DFT results

Ruddlesden–Popper Sr$_{4}$V$_{3}$O$_{10}$ / r2SCAN / polarization-dependent reflectance difference (633 nm): 3 points / average interband ε$_{2}$ from 800 to 2500 nm: 3.9 / mean absorption cross section per unit volume of a small sphere in water at wavelengths from 700 to 1350 nm: 18.8 μm² per μm³ / mean absorption cross section per unit volume of a small sphere in water at wavelengths from 400 to 700 nm: 2.6 μm² per μm³
Sr$_{6}$CaHf(BO$_{3}$)$_{6}$ (R-3, #148) / r2SCANh / optical dielectric constant: 2.95 / lowest optical phonon frequency ω$_{opt}$(Γ): 82 1/cm / maximum zone-center phonon frequency with LO-TO splitting: 1396 1/cm
YMoO$_{3}$ (Pnma, #62) / r2SCAN+U+rVV10 / crystallographic density D$_{x}$: 6.31 g/cc / E$_{hull}$ (compound itself excluded from the hull): -34 meV atom⁻¹
HgGa$_{4}$Sb$_{4}$Te (R3m, #160), temperature: 300, mass of: Hg, mass: 63.9 / Boltzmann equation in r2SCAN+rVV10, with Hg's mass set to 63.9 / orientation-averaged phonon thermal conductivity at 300 K from the Boltzmann transport equation using r²SCAN and a modified mass for one element: 3.98 W m⁻¹ K⁻¹ / largest principal value of the r2SCAN BTE lattice thermal conductivity tensor at 300 K with the mass of one element artificially altered: 4.99 W m⁻¹ K⁻¹ / κ$_{lat}$ along the lowest-conductivity axis (T = 300 K, BTE, r²SCAN, mass of one atomic species changed): 1.94 W m⁻¹ K⁻¹ / ratio of maximum to minimum directional lattice thermal conductivity at 300 K from the Boltzmann transport equation with r2SCAN and an altered atomic mass for one element: 2.57 / mean phonon thermal conductivity of the isotopically pure crystal at 300 K from the Boltzmann transport equation in r2SCAN, with the mass of one element altered: 4.02 W m⁻¹ K⁻¹ / average frequency-normalised phonon broadening at 300 K from Boltzmann transport in r2SCAN with a modified mass for one element: 2.59 %
KMgAs (P4/nmm) / Boltzmann equation in r2SCAN / fraction of the phonon thermal conductivity carried by interband tunneling at 300 K (r2SCAN BTE): 1.82 % / ratio of maximum to minimum directional lattice thermal conductivity at 300 K from the Boltzmann transport equation with the r2SCAN functional: 3.05 / r2SCAN phonon thermal conductivity κ$_{ph}$ in the direction of poorest heat conduction at 300 K: 1.90 W m⁻¹ K⁻¹ / average relative linewidth ⟨Γ/ω⟩ at 300 K from the r2SCAN phonon Boltzmann equation: 1.39 % / mean κ$_{lat}$ at T = 300 K obtained by solving the phonon Boltzmann equation with r2SCAN force constants: 4.49 W m⁻¹ K⁻¹
Lu$_{2}$UO$_{6}$ (Immm, #71) / AMSET without the carriers' screening of phonons (r2SCAN's bands fitted to HSE06's, with spin-orbit coupling) / μ$_{n}$ at 900 K from AMSET: 1 cm²/(V s) / peak n-type thermoelectric power factor S²σ at 900 K from AMSET: 2.6 μW/(cm K²) / AMSET thermopower at n = 10¹⁹ cm⁻³ and T = 900 K: -593 uV/K / peak dimensionless figure of merit for electron carriers at 900 K with an assumed phonon thermal conductivity κ$_{ph}$: 0.22 / AMSET electron mobility along the second-best axis at 900 K: 0.0 cm²/(V s) / inverse electron lifetime due to polar phonons in the impurity-free crystal at 900 K: 728.1 per ps
mullite-type PrMn$_{2}$O$_{5}$ / r2SCAN+U / crystallographic density D$_{x}$: 5.81 g/cc / E$_{hull}$ (compound itself excluded from the hull): -71 meV atom⁻¹; vs observed: density = 5.9 g/cm³ (X-ray)
Cs$_{2}$HfS$_{3}$ (Cmcm, #63) / HSE06 / calculated E$_{g}$ (direct): 2.93 eV
LiNb2O5 (C2/m) / HSE06 / calculated E$_{g}$ (direct): 1.08 eV / calculated E$_{gap}$ with SO coupling: 0.96 eV / crystallographic density D$_{x}$: 4.86 g/cc / E$_{hull}$ (compound itself excluded from the hull): 76 meV atom⁻¹
Fe$_{5}$Co$_{6}$Al (I4/mmm, #139), (1 1 4)-oriented surface / r2SCAN / surface formation energy: 2.83 J m⁻²
Mn6Si2B (P-62m), gap: HSE06, wavelength: 248, period: 100, width: 30, height: 150 / an index that was given by hand (remark: with an index that was given by hand) / 248 nm extinction ratio as a wire-grid polarizer: 24.6 dB / optical transmission through the wire-grid polarizer (WGP) at 248 nm: 46 % / refractive index n of the film at 248 nm: 1.66 / k$_{film}$(248 nm): 2.29
Al$_{6}$IrO$_{12}$ (R-3, #148) / r2SCAN / formation energy: -2.62 eV/atom
Ba$_{5}$OS$_{4}$ (I4, #79) / rev-vdW-DF2 / V/N: 30.3 Å³/atom
Bi2Si3O9 (P63/m) / r2SCAN with independent particles and HSE06's gap, at 589 nm / birefringence Δn at 589 nm for a photon energy below the direct gap: 0.041 / real part of the refractive index at 589 nm (provided the direct gap exceeds the photon energy): 1.83
CaLaGa3S7 (Cmm2) / r2SCAN+rVV10 / rigidity modulus: 23 GPa / elastic modulus (E): 61 GPa
NiCuSb$_{2}$ (P-3m1, #164) / r2SCAN / bulk elastic modulus: 102 GPa
Ti$_{3}$Ta$_{2}$B$_{6}$ (Cmmm, #65), (1 1 1)-oriented surface / r2SCAN / surface formation energy: 3.31 J m⁻²
KNb$_{3}$O$_{8}$ (potassium triniobate) (Pmmn, #59) / HSE06 (remark: without LO-TO splitting) / highest phonon wavenumber at q = 0 (without LO–TO splitting): 1018 1/cm
Fe3Co4 (I4/mmm) / r2SCAN / formation energy: -0.19 eV/atom
GeSi$_{2}$O$_{6}$ (C2/c, #15) / r2SCAN / optical dielectric constant: 2.36 / lowest optical phonon frequency ω$_{opt}$(Γ): 27 1/cm / maximum zone-center phonon frequency with LO-TO splitting: 1211 1/cm
Ga$_{2}$Te$_{3}$ (gallium sesquitelluride) (Cc, #9), temperature: 300 / Boltzmann equation in the hybrid HSE06 / direction-averaged lattice thermal conductivity κ$_{lat}$ at 300 K from the HSE06 phonon BTE: 2.97 W m⁻¹ K⁻¹ / lowest principal lattice thermal conductivity (LTC) at 300 K from an HSE06 phonon BTE calculation: 2.45 W m⁻¹ K⁻¹ / lattice thermal conductivity anisotropy ratio κ$_{max}$/κ$_{min}$ at 300 K (BTE, HSE06): 1.45 / mean frequency-normalised phonon linewidth at 300 K from HSE06 Boltzmann transport: 1.19 % / coherence (tunnelling) conductivity normalised to total κ$_{L}$ at 300 K (HSE06 + BTE): 1.97 %; vs observed: Ga2Te3 (sphalerite, F-43m): thermal conductivity = 1.4 W/(m K) (approximate)
BiMoO$_{4}$ (Cmcm, #63) / Boltzmann equation in r2SCAN (remark: without scattering by electrons; metallic, and in good metals electrons carry most of the heat; the lattice part leaves out scattering by electrons, so may be too high) / ratio of maximum to minimum directional lattice thermal conductivity at 300 K from the Boltzmann transport equation with the r2SCAN functional: 2.91 / r2SCAN phonon thermal conductivity κ$_{ph}$ in the direction of poorest heat conduction at 300 K: 2.46 W m⁻¹ K⁻¹ / mean κ$_{lat}$ at T = 300 K obtained by solving the phonon Boltzmann equation with r2SCAN force constants: 4.29 W m⁻¹ K⁻¹
BiGa$_{2}$S$_{4}$ (P4/nnc, #126) / r2SCANh (remark: without LO-TO splitting) / highest phonon wavenumber at q = 0 (without LO–TO splitting): 406 1/cm
Ca$_{2}$In$_{2}$S$_{5}$ (P-3m1, #164) / DD-RSH-CAM with spin-orbit coupling / calculated DD-RSH-CAM minimum direct gap minus fundamental gap: 0.00 eV